Calculated properties

Crystal  Space group  Case  Functional  Result
La6Rh10Pt2Ga3As9  C2  near configuration  r²SCAN  DOS near EF (about ±0.4 eV) 0.581 states/eV per atom
Pu5Os3  C2/c  Ti substituting for Pu (Ti_{Pu}) (6-fold site), site fraction 1/20  PBEsol  DOS near EF (about ±0.4 eV) 2.732 states/eV per atom; spin polarization near the Fermi level 74.54 %; total magnetization of the cell 91.27 μB; maximum local spin moment 4.571 μB
WVS2Se2  P1  -  rVV10  DOS near EF (about ±0.4 eV) 0.576 states/eV per atom
AlB2-type hafnium diboride  P6/mmm  -  SCAN  DOS near EF (about ±0.4 eV) 0.095 states/eV per atom